First-principles data

## Sn3MgO4 (P4mm)
vdW-DF-cx results
hole effective mass (harmonic mean over directions): 1.153 m_0

## WSeTe (P-6m2)
rev-vdW-DF2 results
hole effective mass (harmonic mean over directions): 0.638 m_0